[DFT-LDA] Cd3Zn5S4Se4 (space group P3m1) (remark: doubtful: it includes the strain energy of another functional's geometry): formation energy per atom = -0.6 eV per atom
[PET-OMat-S (machine-learned potential)] InGeTe3 (space group P21/m): formation energy per atom = -0.1 eV per atom
[SevenNet-0 (machine-learned potential)] Fe3N2 (space group R-3c): formation energy per atom = 0.0 eV per atom
[DFT (PBEsol)] Hg9Li (space group Pmmm): formation energy per atom = -0.1 eV per atom
[r2SCAN meta-GGA] PbHg2Se2Te (space group Immm): formation energy per atom = -0.2 eV per atom
[r2SCAN meta-GGA] TlNa4Cl5 (space group Immm): formation energy per atom = -1.9 eV per atom
[DFT (PBEsol)] Mn4RhPt (space group F-43m) (remark: not the ground state): formation energy per atom = 0.0 eV per atom
[DFT (PBEsol)] MgHgZnS3 (space group P3m1): formation energy per atom = -0.8 eV per atom
[r2SCAN meta-GGA] Mg6S4SeTe (space group Cm): formation energy per atom = -1.5 eV per atom
[DFT (PBEsol)] Rh2CuNiAl2 (space group Cmcm): formation energy per atom = -0.2 eV per atom
[GAM] TiAlBr6 (space group R-3): formation energy per atom = -0.8 eV per atom
[MACE-MPA-0 (machine-learned potential)] Al2Te5 (space group C2/m): formation energy per atom = -0.1 eV per atom
[HSE06 hybrid DFT] BiTaO4 (space group I41/amd) (remark: doubtful: it includes the strain energy of another functional's geometry): formation energy per atom = -2.1 eV per atom
[MACE-MPA-0 (machine-learned potential)] CsRb2AsO4 (space group I-42m): formation energy per atom = -1.8 eV per atom
[PET-OMat-S (machine-learned potential)] CrRuFeGa (space group F-43m): formation energy per atom = -0.1 eV per atom
[r2SCAN meta-GGA] NdSCl (space group P4/nmm): formation energy per atom = -2.3 eV per atom
[r2SCAN meta-GGA] CoGe2 (space group C2/m): formation energy per atom = 0.0 eV per atom
[r2SCAN meta-GGA] La6TiNbBi10 (space group P-31m): formation energy per atom = -0.9 eV per atom
[MS2] Zr4Ni5Ag3Sn4 (space group P-43m) (remark: doubtful: it includes the strain energy of another functional's geometry): formation energy per atom = -0.4 eV per atom
[MACE-MPA-0 (machine-learned potential)] Mg3SnSeTe3 (space group R3m): formation energy per atom = -0.7 eV per atom
[LAK] KScS2 (space group P63/mmc) (remark: doubtful: it includes the strain energy of another functional's geometry): formation energy per atom = -2.1 eV per atom
[DFT (PBEsol)] Ru3PdGa4 (space group R-3m): formation energy per atom = -0.5 eV per atom
[r²SCAN+D3(BJ)-ATM] C10H6Te2 (space group P-1): formation energy per atom = 0.1 eV per atom
[HSE06 hybrid DFT] Fe2Ga (space group P-3m1): formation energy per atom = -0.1 eV per atom